MoPt$_2$Si$_3$ (Pmc2$_1$)
functional: optB86b-vdW
electronic DOS in a window of about ±0.4 eV centered on the Fermi energy: 0.215 states/eV per atom

Sc$_4$S (R-3m)
functional: PBEsol
electronic DOS in a window of about ±0.4 eV centered on the Fermi energy: 1.333 states/eV per atom

In$_2$GaAs$_2$Sb (P-3m1), aluminum substituting for gallium, sublattice concentration 1/4
functional: r2SCAN
electronic DOS in a window of about ±0.4 eV centered on the Fermi energy: 0.427 states/eV per atom

Nb$_5$Si$_2$P (Fmmm), germanium substituting for silicon, sublattice concentration 1/8
functional: PBEsol
electronic DOS in a window of about ±0.4 eV centered on the Fermi energy: 0.516 states/eV per atom

Mg$_6$Sn$_5$Bi (C2/m)
functional: r2SCAN
electronic DOS in a window of about ±0.4 eV centered on the Fermi energy: 0.378 states/eV per atom

LuIrAl (P-62m), tin substituting for aluminum, doped with 16.7% tin
functional: r2SCAN
electronic DOS in a window of about ±0.4 eV centered on the Fermi energy: 0.561 states/eV per atom

Fe$_2$NiB (Pnma)
functional: r2SCAN
electronic DOS in a window of about ±0.4 eV centered on the Fermi energy: 0.578 states/eV per atom
spin polarization near the Fermi level: -45.10 %
maximum site-projected spin moment: 2.418 μ_B

BiSb2GaTe6 (Cm), neutral Te vacancy (site 4 of 6), 30-atom cell
functional: HISS
remark: doubtful: the average over energy may be far from the value at the Fermi level itself, and can even change the other way
electronic DOS in a window of about ±0.4 eV centered on the Fermi energy: 0.242 states/eV per atom